We ran r2SCAN+D3(BJ)-ATM on a (110)-oriented orthorhombic AlGaNP surface [Pmc21] (film thickness 12.1 Å) and found that its ionization energy is 5.44 eV.
When an ultrathin sheet of hexagonal BrHIY [P63mc] (2-layer slab) is calculated with optB88-vdW (remark: doubtful), the ionization energy is 6.07 eV.